Simulation summary

r2SCAN gives Ag7Mg7Fe3AlO3F27 (space group P3, #143) an E_form of -2.71 eV per atom.
r2SCAN+rVV10 predicts that AuInMoS4 (space group P2) has an E_form of -0.66 eV per atom.
r2SCAN gives Cr8B (space group P-4m2) a maximum on-site magnetic moment of 2.47 Bohr magnetons, a net magnetization of 0.00 T and an abs((N_↑ − N_↓)/(N_↑ + N_↓)) at E_F of 0.00 %.
r2SCAN+rVV10 gives V4SiAs4 (space group P21/m) a maximum on-site magnetic moment of 1.43 Bohr magnetons, a net magnetization of 0.00 T and an abs((N_↑ − N_↓)/(N_↑ + N_↓)) at E_F of 15 %.
r2SCAN gives Ti3MoN5 (space group Cmcm, #63) a V/N of 10.3 Å3/atom.
r2SCAN gives Bi6RhO12 (space group R-3, #148) an E_form of -1.13 eV per atom.
r2SCAN+U predicts that Al2V3O6 (space group C2/m) (remark: the magnetic order is undecided) has a maximum on-site magnetic moment of 2.07 Bohr magnetons, a net magnetization of 0.00 T and an energy change from FM to the most stable non-FM ordering of -360 meV per magnetic atom.
r2SCAN gives NaAgSiF6 (space group P-31c, #163) a volumetric mass density of 3.81 g/cc, an energy above the lowest-energy combination of other phases of 19 meV atom⁻¹ and a cohesive energy E_c of 4.43 eV per atom.
r2SCAN gives Ni4Pd4H (space group C2/m, #12) an E_form of 0.03 eV per atom.
PBEsol+DMFT at 600 K with a fixed double counting gives Co2TiIn (space group Fm-3m, #225) (double counting: fixed, bands: pbesol, kelvin: 600) a percentage of magnetic-ion-derived states at the poorer edge of the DMFT gap E_g, reported as 0 if E_g is zero or set by a wide band of 0.00 %.
r2SCAN+rVV10 predicts that the (102) facet of Cu3AsS4 (space group I-42m, #121) has an electron work function of 5.56 eV.
HSE06 gives NiFe2O4 (space group I212121, #24) a net magnetic moment μ of 0.29 μB per atom. Experimentally, NiFe2O4 (inverse spinel, Fd-3m) has a saturation moment per atom of 0.329 μB (extrapolated to 0 K).
PBEsol+DMFT at 600 K with a fixed double counting, paramagnetic predicts that Ca2La2NiTi2N6 (space group I4/mmm, #139) (double counting: fixed, bands: pbesol, kelvin: 600) has a paramagnetic DMFT band gap of 0.0 eV, a DFT+DMFT mass enhancement factor of 1.26, a DMFT Sommerfeld coefficient C_el/T per formula unit of 6.0 mJ/(mol K²), a largest dynamically screened local magnetic moment along a single axis in the paramagnetic phase (DMFT) of 0.21 Bohr magnetons and a largest instantaneous local magnetic moment along one axis from DMFT of 1.04 Bohr magnetons.
r2SCAN+U+rVV10 predicts that CrSn2O6 (space group P-421m, #113) has a volumetric mass density of 6.38 g/cc, an energy above the lowest-energy combination of other phases of 36 meV atom⁻¹ and an electronic density of states at the Fermi level N(E_F) of 0.04 per eV per atom.
r2SCAN predicts that the (001) facet of Ca2TaWO6 (space group P21/c, #14) (remark: may be polar) has a surface energy of 1.44 J/m^2.
PBEsol gives LuCr2Ga4 (space group I4/mmm, #139) a volumetric mass density of 9.00 g/cc, an energy above the lowest-energy combination of other phases of 72 meV atom⁻¹ and an electronic density of states at the Fermi level N(E_F) of 0.59 per eV per atom.
r2SCAN predicts that TaBeB (space group I41md, #109) has a net magnetic moment μ of 0.00 μB per atom.
DD-RSH-CAM with spin-orbit coupling predicts that NaSbO3 (space group Fd-3m, #227) has a computed energy gap of 5.68 eV. Experimentally, NaSbO3 (ilmenite, R-3) has a band gap of 3.6 eV.
r2SCAN predicts that LiBa2Ge3 (space group P6/mmm, #191) has a V/N of 28.0 Å3/atom.
AFQMC on cohesion (with the RPA's size correction) predicts that Ca2ZrS4 (space group Cmmm, #65) has a cohesive energy from auxiliary-field quantum Monte Carlo of 5.28 eV per atom and a fraction of the cohesive energy due to electron correlation of 30 %.
HSE06 predicts that Cs2SrCdI6 (space group R3, #146) has a computed smallest direct band-gap energy E_g,dir of 3.66 eV.
r2SCAN predicts that Y4GaN5 (space group Pmn21, #31) has a V/N of 14.1 Å3/atom.
HSE06 predicts that BaTcO3 (space group P63/mmc, #194) has a computed energy gap of 2.95 eV.
r2SCAN predicts that VWSi2 (space group I4mm, #107) has a net magnetic moment μ of 0.00 μB per atom.
r2SCAN predicts that Ba2TiVO6 (space group I41/amd, #141) has a net magnetic moment μ of 0.10 μB per atom.
r2SCANh predicts that Cs3RuO2 (space group P42/mnm, #136) has a computed smallest direct band-gap energy E_g,dir of 1.46 eV and a volumetric mass density of 4.97 g/cc.
r2SCAN+rVV10 predicts that LiAgTe (space group I-4c2) (no spin) has a volumetric mass density of 6.11 g/cc and a cohesive energy E_c of 3.03 eV per atom.
r2SCAN predicts that La4Mo6O19 (space group I23) has a bulk modulus K of 107 GPa.
r2SCAN gives LaSmSiO5 (space group P21/c, #14) a V/N of 13.9 Å3/atom.
r2SCAN gives K5Ti2F13 (space group Cm, #8) a bulk modulus K of 19 GPa.
HSE06 predicts that YAg3PdO4 (space group Cmce, #64) has an E_form of -1.14 eV per atom.
r2SCAN predicts that In4AlP5 (space group I-4) has a shear modulus of 37 GPa and a Young's modulus of 96 GPa.